Simulation summary

Q: What does r2SCAN+rVV10 give for Bi2GaAsTe6 (P3m1)?
A: The net magnetic moment is 0.00 μB per atom.